Simulation summary

InLaCa2S4 (space group Imma, No. 74), Imma ordered phase, 62% dissimilar pairs by TM (remark: doubtful: it includes the strain energy of another functional's geometry) → heat of formation -1.79 eV atom⁻¹
SnAg4Sc5 (space group P4/mmm, No. 123) by PET-OMat-S (machine-learned potential) → heat of formation -0.34 eV atom⁻¹
Zn4Rh8CdMgGe2 (space group I4/mmm, No. 139) by hybrid DFT (HSE06) → heat of formation -0.66 eV atom⁻¹
AgCuAl (space group Imma) by DFT-PBEsol → heat of formation -0.13 eV atom⁻¹